Computed values

Y3Ru3Zn8 (Immm, orthorhombic), recoil-free γ-ray resonance absorption by ruthenium-99 by DFT (r2SCAN) → mean isomer shift against Ru metal -0.17 mm/s
HfZr5Ru4 (P4/mmm, tetragonal), recoil-free γ-ray resonance absorption by ruthenium-99 by DFT (r2SCAN) → mean isomer shift against Ru metal -0.05 mm/s
V6MnRu5 (Immm, orthorhombic), recoil-free γ-ray resonance absorption by ruthenium-99 by DFT (r2SCAN) → mean isomer shift against Ru metal 0.09 mm/s
VW2Ru9 (P4/mmm, tetragonal), recoil-free γ-ray resonance absorption by ruthenium-99 by DFT (r2SCAN) → mean isomer shift against Ru metal 0.06 mm/s
Nb2Ru5SnB2 (P4/mbm, tetragonal), recoil-free γ-ray resonance absorption by ruthenium-99 by DFT (r2SCAN) → mean isomer shift against Ru metal -0.27 mm/s
Ru5Zn2B4 (Pbam), 99Ru Mössbauer spectrum by DFT (r2SCAN) → mean isomer shift against Ru metal -0.36 mm/s
V2Ru5GaB2 (P4/mbm), 99Ru Mössbauer spectrum by DFT (r2SCAN) → mean isomer shift against Ru metal -0.20 mm/s
Zr2TiRu3 (P4/mmm, tetragonal), recoil-free γ-ray resonance absorption by ruthenium-99 by DFT (r2SCAN) → mean isomer shift against Ru metal -0.03 mm/s
Sc6CrRu5 (Cmmm), 99Ru Mössbauer spectrum by DFT (r2SCAN) → mean isomer shift against Ru metal -0.09 mm/s
Ti3Ru4Sn (Pmmm, orthorhombic), recoil-free γ-ray resonance absorption by ruthenium-99 by DFT (r2SCAN) → mean isomer shift against Ru metal -0.21 mm/s
Y3ScRu4 (P4/mmm, tetragonal), recoil-free γ-ray resonance absorption by ruthenium-99 by DFT (r2SCAN) → mean isomer shift against Ru metal -0.18 mm/s
La3Ru3Zn (P21/m), 99Ru Mössbauer spectrum by DFT (r2SCAN) → mean isomer shift against Ru metal 0.03 mm/s
Ta3Ru5 (Cmmm, orthorhombic), recoil-free γ-ray resonance absorption by ruthenium-99 by DFT (r2SCAN) → mean isomer shift against Ru metal -0.03 mm/s
CrRu5Ir6 (Cmmm, orthorhombic), recoil-free γ-ray resonance absorption by ruthenium-99 by DFT (r2SCAN) → mean isomer shift against Ru metal -0.11 mm/s
TaRuGa (P-62m), 99Ru Mössbauer spectrum by DFT (r2SCAN) → mean isomer shift against Ru metal -0.11 mm/s
VCr2Ru5 (Fmm2), 99Ru Mössbauer spectrum by DFT (r2SCAN) → mean isomer shift against Ru metal 0.09 mm/s
BaRu6O12 (P4/n), 99Ru Mössbauer spectrum by DFT (r2SCAN) → mean isomer shift against Ru metal -0.36 mm/s
Ru4CuGa5 (P4/mmm), 99Ru Mössbauer spectrum by DFT (r2SCAN) → mean isomer shift against Ru metal -0.60 mm/s
Sr4Ru3O12 (Pmn21, orthorhombic), recoil-free γ-ray resonance absorption by ruthenium-99 by DFT (r2SCAN) → mean isomer shift against Ru metal 0.14 mm/s
Ru4Al13 (C2/m, monoclinic), recoil-free γ-ray resonance absorption by ruthenium-99 by DFT (r2SCAN) → mean isomer shift against Ru metal -0.28 mm/s
Nb2Ru3In (P4/mmm, tetragonal), recoil-free γ-ray resonance absorption by ruthenium-99 by DFT (r2SCAN) → mean isomer shift against Ru metal -0.21 mm/s
LuRu3O9 (P21/m, monoclinic), recoil-free γ-ray resonance absorption by ruthenium-99 by DFT (r2SCAN) → mean isomer shift against Ru metal 0.03 mm/s
Ti3Ru5P4 (Pm), 99Ru Mössbauer spectrum by DFT (r2SCAN) → mean isomer shift against Ru metal -0.38 mm/s
Sc3TiRu4 (R-3m), 99Ru Mössbauer spectrum by DFT (r2SCAN) → mean isomer shift against Ru metal -0.08 mm/s
La4Ru2Cu (Cm), 99Ru Mössbauer spectrum by DFT (r2SCAN) → mean isomer shift against Ru metal 0.17 mm/s
CuRu2O6 (C2, monoclinic), recoil-free γ-ray resonance absorption by ruthenium-99 by DFT (r2SCAN) → mean isomer shift against Ru metal -0.05 mm/s
Ru3ZnAl4 (P4/mmm, tetragonal), recoil-free γ-ray resonance absorption by ruthenium-99 by DFT (r2SCAN) → mean isomer shift against Ru metal -0.39 mm/s
Hf2Ru3Si4 (C2/c, monoclinic), recoil-free γ-ray resonance absorption by ruthenium-99 by DFT (r2SCAN) → mean isomer shift against Ru metal -0.35 mm/s
NiRu3As4 (Pm, monoclinic), recoil-free γ-ray resonance absorption by ruthenium-99 by DFT (r2SCAN) → mean isomer shift against Ru metal -0.56 mm/s
Sr4Ru4O11 (P1), 99Ru Mössbauer spectrum by DFT (r2SCAN) → mean isomer shift against Ru metal -0.37 mm/s
Ho5Ru19P12 (P-62m, hexagonal), recoil-free γ-ray resonance absorption by ruthenium-99 by DFT (r2SCAN) → mean isomer shift against Ru metal -0.38 mm/s
V3Ru5 (Cmmm, orthorhombic), recoil-free γ-ray resonance absorption by ruthenium-99 by DFT (r2SCAN) → mean isomer shift against Ru metal 0.06 mm/s